Computed values

When amorphous Ge38As32S30 is calculated with r2SCAN+rVV10 (remark: a learned potential made the glass; this method failed its lab check; its conductivities tend to be low), the Allen-Feldman thermal conductivity at 300 K is 0.236 W/(m K) and the thermal diffusivity at 300 K is 0.148 mm²/s.

We ran r2SCAN+rVV10 on amorphous Si₀.₆₄Sr₀.₂₉Al₀.₀₇O₁.₆₇₅ (remark: a learned potential made the glass; this method failed its lab check; its conductivities tend to be low) and found that its Allen-Feldman thermal conductivity at 300 K is 0.705 W/(m K) and its thermal diffusivity at 300 K is 0.382 mm²/s.

When amorphous Hf₀.₅₂Si₀.₃₂La₀.₁₆O₁.₉₂ is calculated with r2SCAN+rVV10 (remark: a learned potential made the glass; this method failed its lab check; its conductivities tend to be low), the Allen-Feldman thermal conductivity at 300 K is 0.651 W/(m K) and the thermal diffusivity at 300 K is 0.292 mm²/s.

We ran r2SCAN+rVV10 on amorphous ZrHfSiOxNy (Zr:Hf:Si = 53:32:15, O:N = 62:38) (remark: a learned potential made the glass; this method failed its lab check; its conductivities tend to be low) and found that its Allen-Feldman thermal conductivity at 300 K is 0.854 W/(m K) and its thermal diffusivity at 300 K is 0.359 mm²/s.

When amorphous Nb₀.₇₃Bi₀.₂₇O₂.₂₃ is calculated with r2SCAN+rVV10 (remark: a learned potential made the glass; this method failed its lab check; its conductivities tend to be low), the Allen-Feldman thermal conductivity at 300 K is 0.657 W/(m K) and the thermal diffusivity at 300 K is 0.318 mm²/s.

When amorphous Si93O7 at 2.329 g/cm³ is calculated with r2SCAN+rVV10 (remark: a learned potential made the glass; this method failed its lab check; its conductivities tend to be low), the Allen-Feldman thermal conductivity at 300 K is 0.748 W/(m K) and the thermal diffusivity at 300 K is 0.443 mm²/s.

We ran r2SCAN+rVV10 on amorphous Ge₉Sb₁₇Se₇₄ (remark: a learned potential made the glass; this method failed its lab check; its conductivities tend to be low) and found that its Allen-Feldman thermal conductivity at 300 K is 0.138 W/(m K) and its thermal diffusivity at 300 K is 0.107 mm²/s.

When amorphous Si₀.₇P₀.₃O₂.₁₅ is calculated with r2SCAN+rVV10 (remark: a learned potential made the glass; this method failed its lab check; its conductivities tend to be low), the Allen-Feldman thermal conductivity at 300 K is 0.832 W/(m K) and the thermal diffusivity at 300 K is 0.477 mm²/s.

We ran r2SCAN+rVV10 on amorphous Zn₀.₅₄Sn₀.₄₆O₁.₄₆ (remark: a learned potential made the glass; this method failed its lab check; its conductivities tend to be low) and found that its Allen-Feldman thermal conductivity at 300 K is 0.827 W/(m K) and its thermal diffusivity at 300 K is 0.314 mm²/s.

When amorphous Zr₀.₄₄Hf₀.₃₇Ta₀.₁₉O₂.₀₉₅ is calculated with r2SCAN+rVV10 (remark: a learned potential made the glass; this method failed its lab check; its conductivities tend to be low), the Allen-Feldman thermal conductivity at 300 K is 0.901 W/(m K) and the thermal diffusivity at 300 K is 0.357 mm²/s.

When amorphous Hf₀.₄₅Si₀.₂₈Mg₀.₁₈Ti₀.₀₉O₁.₈₂ is calculated with r2SCAN+rVV10 (remark: a learned potential made the glass; this method failed its lab check; its conductivities tend to be low), the Allen-Feldman thermal conductivity at 300 K is 0.765 W/(m K) and the thermal diffusivity at 300 K is 0.323 mm²/s.

We ran r2SCAN+rVV10 on amorphous AlHfOxNy (Al:Hf = 80:20, O:N = 50:50) (remark: a learned potential made the glass; this method failed its lab check; its conductivities tend to be low) and found that its Allen-Feldman thermal conductivity at 300 K is 1.05 W/(m K) and its thermal diffusivity at 300 K is 0.438 mm²/s.